DFT results

According to r2SCAN meta-GGA, La3AgSiS7 (space group P6_3) has a phonon free energy at 50 K of 38 meV per atom, a phonon free energy at 100 K of 34 meV per atom, a phonon free energy at 200 K of 17 meV per atom, a phonon free energy at 298 K of -11 meV per atom, a phonon free energy at 600 K of -136 meV per atom and a phonon free energy at 1000 K of -361 meV per atom.
According to r2SCAN+U, K2Co3V2O8(OH)2 (space group C2/m) has a phonon free energy at 50 K of 91 meV per atom, a phonon free energy at 100 K of 90 meV per atom, a phonon free energy at 200 K of 80 meV per atom, a phonon free energy at 298 K of 64 meV per atom, a phonon free energy at 600 K of -20 meV per atom and a phonon free energy at 1000 K of -184 meV per atom.
According to r2SCAN meta-GGA, ordered Cd0.125Zn0.875Se (space group F-43m) has a phonon free energy at 50 K of 27 meV per atom, a phonon free energy at 100 K of 22 meV per atom, a phonon free energy at 200 K of 0.0 meV per atom, a phonon free energy at 298 K of -33 meV per atom, a phonon free energy at 600 K of -179 meV per atom and a phonon free energy at 1000 K of -431 meV per atom.
At the r2SCAN+rVV10 level, AuGaSe2 (space group P4_2/m) shows a phonon free energy at 50 K of 24 meV per atom, a phonon free energy at 100 K of 17 meV per atom, a phonon free energy at 200 K of -11 meV per atom, a phonon free energy at 298 K of -49 meV per atom, a phonon free energy at 600 K of -210 meV per atom and a phonon free energy at 1000 K of -483 meV per atom.
At the r2SCAN meta-GGA level, Heusler ScPd2Sn (space group Fm-3m) shows a phonon free energy at 50 K of 22 meV per atom, a phonon free energy at 100 K of 15 meV per atom, a phonon free energy at 200 K of -11 meV per atom, a phonon free energy at 298 K of -49 meV per atom, a phonon free energy at 600 K of -209 meV per atom and a phonon free energy at 1000 K of -482 meV per atom.
At the r2SCAN meta-GGA level, Ba2La3Si3O12F (space group P63/m) shows a phonon free energy at 50 K of 70 meV per atom, a phonon free energy at 100 K of 67 meV per atom, a phonon free energy at 200 K of 56 meV per atom, a phonon free energy at 298 K of 37 meV per atom, a phonon free energy at 600 K of -55 meV per atom and a phonon free energy at 1000 K of -233 meV per atom.
According to r2SCAN meta-GGA, BaMnGe (space group P4/nmm) has a phonon free energy at 50 K of 22 meV per atom, a phonon free energy at 100 K of 16 meV per atom, a phonon free energy at 200 K of -9 meV per atom, a phonon free energy at 298 K of -46 meV per atom, a phonon free energy at 600 K of -202 meV per atom and a phonon free energy at 1000 K of -470 meV per atom.
At the r2SCAN+U level, 6H-perovskite Ba3FeRu2O9 shows a phonon free energy at 50 K of 55 meV per atom, a phonon free energy at 100 K of 53 meV per atom, a phonon free energy at 200 K of 41 meV per atom, a phonon free energy at 298 K of 22 meV per atom, a phonon free energy at 600 K of -77 meV per atom and a phonon free energy at 1000 K of -266 meV per atom.
According to r2SCAN+rVV10, KGeH (space group P2_1/m) has a phonon free energy at 50 K of 80 meV per atom, a phonon free energy at 100 K of 76 meV per atom, a phonon free energy at 200 K of 58 meV per atom, a phonon free energy at 298 K of 32 meV per atom, a phonon free energy at 600 K of -82 meV per atom and a phonon free energy at 1000 K of -285 meV per atom.
At the r2SCAN meta-GGA level, Ti2Nb2C3 (space group C2/m) shows a phonon free energy at 50 K of 74 meV per atom, a phonon free energy at 100 K of 73 meV per atom, a phonon free energy at 200 K of 67 meV per atom, a phonon free energy at 298 K of 54 meV per atom, a phonon free energy at 600 K of -21 meV per atom and a phonon free energy at 1000 K of -174 meV per atom.
At the r2SCAN+U level, BaInVF6 (space group P3m1) shows a phonon free energy at 50 K of 39 meV per atom, a phonon free energy at 100 K of 34 meV per atom, a phonon free energy at 200 K of 15 meV per atom, a phonon free energy at 298 K of -14 meV per atom, a phonon free energy at 600 K of -144 meV per atom and a phonon free energy at 1000 K of -374 meV per atom.
According to r2SCAN meta-GGA, BaLaCuO4 (space group I4mm) has a phonon free energy at 50 K of 49 meV per atom, a phonon free energy at 100 K of 46 meV per atom, a phonon free energy at 200 K of 34 meV per atom, a phonon free energy at 298 K of 12 meV per atom, a phonon free energy at 600 K of -93 meV per atom and a phonon free energy at 1000 K of -291 meV per atom.
According to r2SCAN meta-GGA, RbHSeO4 (space group P2_12_12_1) has a phonon free energy at 50 K of 97 meV per atom, a phonon free energy at 100 K of 93 meV per atom, a phonon free energy at 200 K of 78 meV per atom, a phonon free energy at 298 K of 56 meV per atom, a phonon free energy at 600 K of -42 meV per atom and a phonon free energy at 1000 K of -224 meV per atom.
According to r2SCAN meta-GGA, Tb2Ni2Al (space group Immm) has a phonon free energy at 50 K of 26 meV per atom, a phonon free energy at 100 K of 21 meV per atom, a phonon free energy at 200 K of -2 meV per atom, a phonon free energy at 298 K of -36 meV per atom, a phonon free energy at 600 K of -183 meV per atom and a phonon free energy at 1000 K of -438 meV per atom.
According to r2SCAN meta-GGA, BaAu2P4 (space group Fddd) has a phonon free energy at 50 K of 36 meV per atom, a phonon free energy at 100 K of 31 meV per atom, a phonon free energy at 200 K of 9 meV per atom, a phonon free energy at 298 K of -23 meV per atom, a phonon free energy at 600 K of -162 meV per atom and a phonon free energy at 1000 K of -404 meV per atom.
According to r2SCAN+rVV10, La3Cu3Bi4 (space group I-43d) has a phonon free energy at 50 K of 18 meV per atom, a phonon free energy at 100 K of 12 meV per atom, a phonon free energy at 200 K of -16 meV per atom, a phonon free energy at 298 K of -56 meV per atom, a phonon free energy at 600 K of -223 meV per atom and a phonon free energy at 1000 K of -504 meV per atom.